DFT results

Crystal & Symmetry & Case & Method & Remark & Formation energy [eV per atom] \\
\hline
Ti2VIr2CuGa2 & P-4m2 & - & DFT-r2SCAN & - & -0.69 \\
Al5P3NSb & R3m & - & DFT-r2SCAN & - & -0.50 \\
MgSb2 & I4_122, tetragonal & - & rMS-RPBEl & - & -0.18 \\
Sn3PbCl4I4 & P1, triclinic & - & rVV10 & doubtful: it relaxed to a cell whose proportions differ from the given one's by over 8% & -1.07 \\
Rb3LaBr6 & R-3, rhombohedral & - & DFT-r2SCAN & - & -2.23 \\
CaIrGaZn & R3m, rhombohedral & - & r2SCAN+rVV10 & doubtful: it includes the strain energy of another functional's geometry & -0.44 \\
RbGeP & R3m, rhombohedral & - & PET-OMat-S (machine-learned potential) & - & -0.25 \\
ordered LiMgAs0.5P0.5 & P-4m2, tetragonal & periodic 1/1 multilayer & DFT-r2SCAN & - & -0.91 \\
RbMgSb & P4/nmm & - & DFT-PBEsol & - & -0.58 \\
RbCdPO4 & I-4, tetragonal & - & WC & - & -1.97 \\
Zr3InB4 & Pmmm & - & vdW-DF-cx & doubtful: it includes the strain energy of another functional's geometry & -0.81 \\
ordered TiZnIn0.5Ga0.5 & P-6m2, hexagonal & - & OFR2 & doubtful: it includes the strain energy of another functional's geometry & -0.23 \\
CsK3AuCl3 & Pm-3m, cubic & - & MACE-MPA-0 (machine-learned potential) & - & -1.58 \\
Mg4LaAg & P4/mmm, tetragonal & - & DFT-r2SCAN & - & -0.11 \\
ZnNiP & F-43m, cubic & - & RPA@r2SCAN & - & -0.15 \\
ordered Ga0.6In0.4As0.8Sb0.2 & Imm2, orthorhombic & - & DFT-HSE06 & - & -0.35 \\